DFT results

## wurtzite GaN with Zn on 25% of the cation sites and Zr on 25% of the cation sites, stress-free, one quasi-random Ga24Zn12Zr12N48 cell
r2SCAN+rVV10 results
effective coordination number of N: 3.9
mean bond length of N: 2.002 Å

## wurtzite AlN co-doped with Ca (8.33% of cation sites) and Si (8.33% of cation sites), (0001) film, in-plane biaxial strain 0%, a single quasi-random Al₄₀Ca₄Si₄N₄₈ configuration
r2SCAN+rVV10 results
effective coordination number of N: 3.7
mean bond length of N: 1.883 Å

## vacancy-compensated Si-doped Al₀.₇₅Sc₀.₂₅N in the layered hexagonal phase, kept flat, with 12.5% Si and 4.17% vacancies per cation site, fully relaxed, single Al₂₈Sc₁₂Si₆N₄₈ SQS
r2SCAN+rVV10 results
effective coordination number of N: 4.0
mean bond length of N: 1.947 Å

## Zn/Ta co-doped rocksalt GaN with 8.33% Zn and 4.17% Ta on the cation sites, fully relaxed, single Ga₄₂Zn₄Ta₂N₄₈ SQS
r2SCAN+rVV10 results
effective coordination number of N: 5.9
mean bond length of N: 2.111 Å